DFT results

ordered Mg0.5Zn0.5Te0.5Se0.5 [R3m], H_i / r²SCAN+rVV10 with HSE06 band edges / (-/+) defect level above the top of the valence band: 0.92 eV / (-/+) defect level below the bottom of the conduction band: 1.62 eV
AgPO3 [P21/c], (001) surface, ending in Ag over O, from the bulk band edges / hybrid DFT (HSE06) / ionization potential (IP): 7.91 eV
β-Cu2V2O7 [C2/c], neutral V vacancy, V-rich / DFT (r2SCAN) / formation energy E_f: 11.51 eV
(10-14)-oriented Ta4Li2O11 surface [R-3c], O (out of TaO2) termination above Li, TaO (out of TaO2) and O, from the bulk band edges / DFT (r2SCAN) / ionization potential (IP): 6.26 eV
BaTa2O3(PO4)2 [R-3m], (11-20) surface, ending in half a plane of O over BaTa2O5P2 / DFT (r2SCAN) / height of occupied surface states above the valence-band maximum (VBM): 0.36 eV / mean in-plane tensile surface stress: 1.9 N/m
wurtzite GaN [P63mc], C on N's site next to Ca on Ga's site / DFT (r2SCAN) (remark: C_N–Ca_Ga(+4) may not be converged) / (2+/4+) defect level above the top of the valence band: 0.07 eV
antifluorite magnesium germanide [Fm-3m], Mg_i, in the growth that favours it most / r²SCAN with HSE06 band edges (remark: further charges may be stable) / E_form (E_F at midgap): 1.15 eV
(20-1)-oriented CoNi2Se4 surface [C2/m], Se termination above Ni / DFT (r2SCAN) / m_loc of the uppermost Ni sites: 0.47 Bohr magnetons / m_loc of the uppermost Co sites: 1.04 Bohr magnetons